Computed values

| formula | space group | case | method | remark | result |
|---|---|---|---|---|---|
| amorphous In-Ga-Zn-O (In:Ga:Zn = 1:1:4) | - | Zn atom (bonded to 4 O; 3.93 Å from the defect) at an O vacancy (charge 0; the missing O was bonded to 1 In, 1 Ga and 1 Zn; nearest metals Ga at 1.4 Å, Zn at 1.5 Å, In at 2.8 Å, Ga at 3.3 Å and Zn at 3.5 Å) | LAK on r²SCAN geometries | such values missed their lab check; a learned potential made the glass | quadrupole coupling C_Q of ⁶⁷Zn 14.9 MHz |
| Ta | Im-3m | in tension along [111], other stresses relaxed | r2SCAN | the structure may change to another form before the highest stress; past the first instability in r2SCAN | lowest phonon frequency (over a small supercell's wavevectors without the translations, negative if imaginary, at 22.5% tensile strain) -1.11 THz; lowest phonon frequency (over a small supercell's wavevectors without the translations, negative if imaginary, at 25% tensile strain) -1.50 THz; lowest phonon frequency (over a small supercell's wavevectors without the translations, negative if imaginary, at 27.5% tensile strain) -1.69 THz; lowest phonon frequency (over a small supercell's wavevectors without the translations, negative if imaginary, at 32.5% tensile strain) -1.78 THz |
| C$_{96}$H$_{54}$ model of a-C:H at 36 at% H | - | one Ar atom, at one cell's lowest site, centred 2.64 Å from the nearest atom of the undisturbed glass, closest contact Ar to H 2.68 Å | PBE0-D3(BJ) on r²SCAN+rVV10 geometries | not checked against measurements; the glass is a bond-switching model | solution energy (from the free gas, negative if bound) -0.21 eV |
| gaseous SnFBr3 | - | name: tribromofluorotin | B2GP-PLYP-D3(BJ)//ωB97X-D3(BJ) | not checked against measurements | vertical ionization energy 11.28 eV; adiabatic ionization energy 10.60 eV; vertical electron affinity 1.55 eV; adiabatic electron affinity 2.64 eV; anion vertical detachment energy 3.48 eV |